Simulation summary

We ran PBEsol on Cu<sub>2</sub>NiRh (space group R-3m, #166) and found that its elastic constant C<sub>12</sub> is 154.0 GPa, its elastic constant C<sub>13</sub> is 129.6 GPa, its elastic constant C<sub>33</sub> is 353.8 GPa, its elastic constant C<sub>44</sub> is 72.24 GPa, its largest local spin magnetic moment μ<sub>spin</sub> is 0.351 μ_B and its Poisson's ratio (Hill) is 0.320.

When lithium hexafluorostannate(001) (space group P4<sub>2</sub>/mnm, #136) (18.4-Å-thick slab) is calculated with LDA, the calculated minimum vertical band gap is 5.199 eV.

When a neutral zirconium antisite on the manganese site in FeHfMnZr (space group F-43m, #216) (pure-element reservoirs, 32-atom supercell) is calculated with r²SCAN (remark: doubtful: it includes the strain energy of another functional's geometry), the E<sub>f</sub> is 2.12 eV.

We ran BLYP on ordered SrCuSc<sub>0.5</sub>Al<sub>0.5</sub>N (space group Imma, #74) (remark: doubtful: it includes the strain energy of another functional's geometry) and found that its mixing enthalpy with respect to P4/nmm SrCuAlN and P4/nmm SrCuScN is 2.941 meV atom⁻¹.

When a neutral tellurium-site vacancy (site 3 of 7) in ordered WS<sub>0.25</sub>Te<sub>1.75</sub> (space group P3m1, #156) (pure-element reservoirs, 36-atom supercell) is calculated with HSE06 (remark: doubtful: it includes the strain energy of another functional's geometry), the E<sub>f</sub> is 2.77 eV.

When Ir substituting for Ta in Ba4Ta2O9 (space group P63/m) (1 in 4) is calculated with r2SCAN0 (remark: doubtful), the calculated largest eigenvalue gap in the neighborhood of the Fermi level is 2.445 eV.

We ran PBEsol on AgCuW (space group I4mm, #107) (remark: without LO-TO splitting) and found that its top zone-centre optical mode is 220 cm^-1.

When a neutral Br-on-Cl antisite in Cs4Cl3Br (space group Pm-3m) (32-atom cell) is calculated with HSE06, the calculated largest eigenvalue gap in the neighborhood of the Fermi level is 5.780 eV and the calculated energy separation between the highest filled and lowest empty states is 5.780 eV.

We ran N12 on substitutional titanium on the hafnium site (10-fold site) in Hf<sub>3</sub>Te<sub>2</sub> (space group I4/mmm, #139) (6.67% Ti substitution) and found that its electronic density of states near the Fermi level (within about 0.4 eV) is 0.629 states/eV per atom.

When AlBaGeZn<sub>2</sub>(100) (space group I4mm, #107) (8.9-Å-thick slab) is calculated with HISS+SOC, the electronic density of states near the Fermi level (within about 0.2 eV) is 0.407 states/eV per atom.

We ran r²SCAN on Bi<sub>4</sub>NiPdPt<sub>2</sub> (space group P2/m, #10) and found that its crystal density is 13.08 g/cm³, its average distance from each atom to its closest neighbor is 2.772 Å, its average distance between Ni and its 8 nearest neighbours is 2.783 Å and its average distance between Pd and its 8 nearest neighbours is 2.834 Å.

When a neutral carbon-site vacancy in a sheet of tantalum carbosulfide (35-atom supercell) is calculated with PBEsol, the work function is 5.42 eV.

When NiSb<sub>2</sub>Y<sub>6</sub> (space group P-62m, #189) is calculated with PBEsol, the cell parameter a is 8.203 Å and the c-axis length is 3.988 Å.

When substitutional indium on the zinc site (9-fold site) in LaRh<sub>2</sub>Zn<sub>5</sub> (space group Immm, #71) (1/20 substitution) is calculated with r2SCAN+SOC, the electronic density of states near the Fermi level (within about 0.4 eV) is 0.455 states/eV per atom.

When Se<sub>3</sub>Sn(100) (space group P2<sub>1</sub>/m, #11) (11.2-Å-thick slab) is calculated with PBEsol, the CBM depth below vacuum is 4.47 eV.

When HfSnZr(001) (space group P4/nmm, #129) (7.9-Å-thick slab) is calculated with HSE06 (remark: doubtful: it includes the strain energy of another functional's geometry), the surface energy γ is 1.14 J m-2.

When PbSSn<sub>4</sub>Te<sub>4</sub> (space group I4/mmm, #139) is calculated with rev-vdW-DF2, the bulk elastic modulus is 41 GPa.

When a (110) film of CaPd<sub>5</sub>Sc<sub>4</sub> (~9 Å thick, indexed on the ordered crystal's axes, outermost Ca replaced by La) is calculated with HSE06, the work function is 3.29 eV.

When BaLa<sub>2</sub>Zn<sub>3</sub> (space group P4/mmm, #123) is calculated with HISS, the electronic density of states near the Fermi level (within about 0.2 eV) is 0.599 states/eV per atom.

When Ga<sub>2</sub>YZn<sub>2</sub> (space group Fmmm, #69) is calculated with AM05, the electronic density of states near the Fermi level (within about 0.4 eV) is 0.256 states/eV per atom.

When titanium (space group R-3m, #166) is calculated with PBEsol, the electronic density of states near the Fermi level (within about 0.2 eV) is 1.238 states/eV per atom and the mean Fermi velocity ⟨v<sub>F</sub>⟩ is 2.743 10⁵ m/s.

When substitutional cobalt on the nickel site (site 1 of 2) in IrMgNi<sub>2</sub>O<sub>6</sub> (space group R3, #146) (1/8 substitution) is calculated with r2SCAN+rVV10 (remark: doubtful: it includes the strain energy of another functional's geometry), the substitution energy is 0.34 eV.

We ran r²SCAN on La3NiInSbS6 (space group P1) (close pair) (remark: not the ground state; doubtful: the reference from which the result counts may be unsound) and found that its pair interaction energy E<sub>int</sub> (negative values indicate attraction) is -2.469 eV.

We ran HSE06 on a neutral sulfur-site vacancy (next to 1 Ag and 3 Ni) in AgNi<sub>6</sub>S<sub>8</sub> (space group R-3, #148) (pure-element reservoirs, 30-atom supercell) (remark: doubtful: it includes the strain energy of another functional's geometry) and found that its E<sub>f</sub> is 0.81 eV.

When PtNi6 (space group R-3m) is calculated with EAM (force field), the elastic constant C<sub>44</sub> is 64.12 GPa, the Poisson's ratio (Hill) is 0.323, the longitudinal wave velocity of the polycrystalline aggregate is 4.919 km/s, the S-wave velocity of the polycrystalline material is 2.518 km/s and the Debye temperature from elastic constants is 372.7 K.

When K<sub>2</sub>NiO<sub>2</sub>(110) (space group I4/mmm, #139) (8.3-Å-thick slab) is calculated with r2SCAN+rVV10, the E<sub>vac</sub> − E<sub>VBM</sub> is 4.34 eV.

We ran PBE0 on substitutional silver on the zinc site in GaLiO<sub>4</sub>Zn<sub>2</sub> (space group I-42m, #121) (1/8 substitution) and found that its M<sub>tot</sub> per cell is 1 μ_B and its largest local spin magnetic moment μ<sub>spin</sub> is 0.298 μ_B.

We ran HSE12 on Cs2Ag2HfSe4 (space group C222) and found that its calculated largest eigenvalue gap in the neighborhood of the Fermi level is 3.010 eV and its calculated energy separation between the highest filled and lowest empty states is 3.010 eV.

When the (010) surface of TaRhGe (space group Pnma) (3.8 Å film) is calculated with PET-MAD-S 1.6 (machine-learned potential), the surface energy γ is 2.12 J m-2.

We ran r²SCAN on the (110) surface of SnGe2 (space group Imma) (6.0 Å film, hydrogen-capped) and found that its calculated minimum vertical band gap is 2.407 eV.

When BaPbTiSnO6 (space group Pmmm) is calculated with SevenNet-l3i5+D3(BJ) (machine-learned potential), the G<sub>VRH</sub> is 87.27 GPa, the E<sub>Hill</sub> is 221.4 GPa, the ω<sub>max</sub>(Γ) of the simulation cell is 733.9 cm^-1, the Poisson's ratio (Hill) is 0.268, the longitudinal wave velocity of the polycrystalline aggregate is 6.043 km/s and the S-wave velocity of the polycrystalline material is 3.400 km/s.

When a (100) film of CaFe<sub>2</sub>PSi (with a thickness of about 8 Å) is calculated with PBEsol, the cell parameter a is 3.852 Å, the b-axis length is 9.582 Å, the average distance from each atom to its closest neighbor is 2.348 Å and the thickness between the outermost atoms is 5.972 Å.